Simulation summary

1. amorphous InGaZnO4, O atom (neighbours Ga at 1.85 Å (which has 4 O), Zn at 2.01 Å (4 O), Ga at 2.09 Å (5 O), Zn at 2.21 Å (5 O); 3.75 Å from the defect) at an O vacancy (charge 0; the missing O was bonded to 2 In and 1 Zn; nearest metals In at 1.8 Å, In at 1.8 Å, Zn at 2.9 Å, Zn at 3.4 Å and Ga at 3.6 Å), 1 eV broadening, energy scale calibrated to ZnO's measured peak: LAK with a full core hole on r2SCAN geometries (remark: not checked against measurements; a learned potential made the glass) O K-edge XAS peak cross-section (1st of 3 peaks) 1.06 Mb, absolute height of the 2nd of 3 peaks in the oxygen K-edge absorption spectrum 0.90 Mb, O K-edge XANES peak cross-section (peak 3 of 3) 0.45 Mb